Computed values

According to SevenNet-l3i5 (machine-learned potential), ScGaAlInO6 (#146) has a B0 of 168 GPa. According to DFT-PBEsol, the (100) facet of KZnBi (#129) (11.8 Å film) has a nearest-neighbor distance averaged over all atoms of 2.989 angstrom, a geometric slab thickness excluding atomic radii of 9.930 angstrom and a minimum interatomic distance of 2.730 angstrom. According to DFT-r2SCAN, YSc5N6 (#47) has a unit-cell parameter a of 3.232 angstrom, a b-axis length of 4.591 angstrom and a lattice constant c of 9.720 angstrom. According to PBE+D3(BJ), a sheet of Fe2SSe (P4mm) (2 layers) (remark: doubtful) has a work function φ of 4.80 eV. According to DFT-PBE, a Lu(Y) center in La3Y (#194) (1 in 6) has a substitution energy of 0.01 eV. According to DFT (LDA), a Sb(Te) center in a sheet of WTe2 (under +1% of biaxial strain in its plane, 12.5% Sb) (remark: doubtful) has a work function φ of 4.94 eV. At the PBE+D3(BJ) level, the (11-20) facet of CdZnSSe (#160) (8.1 Å film) shows an ionization energy of 5.89 eV. At the DFT-PBEsol level, the (100) surface of PbPd2As2 (P4/nmm) (8.8 Å film) shows a work function φ of 4.67 eV. At the HSE06+D3(BJ) level, the (010) facet of SnGeN2 (#46) (11.5 Å film) shows a theoretical minimum vertical band gap of 1.686 eV. At the DFT (LDA) level, Pb substituting for Ga in GaAl3O6 (R3) (1 in 4) shows a total spin moment ms of the cell of 0.997 μB and a largest on-site spin moment of 0.494 μB. At the DFT-r2SCAN level, a B(N) center (site 1 of 3) in ZrTi4N5 (#166) (5% B) shows a density of states within about 0.4 eV of the Fermi energy of 0.378 states/eV per atom. At the DFT-PBEsol level, InGaSb2 (#156) shows a min. optical phonon freq. at Γ (imag. as negative) of 30.03 cm-1. According to LDA (VWN), Rh (Fm-3m) has a density of states within about 0.4 eV of the Fermi energy of 1.344 states/eV per atom. At the DFT-PBE level, RuO2 (P42/mnm) shows a density of states within about 0.4 eV of the Fermi energy of 0.647 states/eV per atom. According to r²SCAN+D3(BJ), a 2D form of WMoSSe3 (#31) (2 layers) has a hole effective mass (harmonic mean over directions) of 1.287 m0. At the DFT-PBEsol level, GaAlPSb (#156) shows a theoretical gap between the highest occupied and lowest unoccupied levels of 0.000 eV.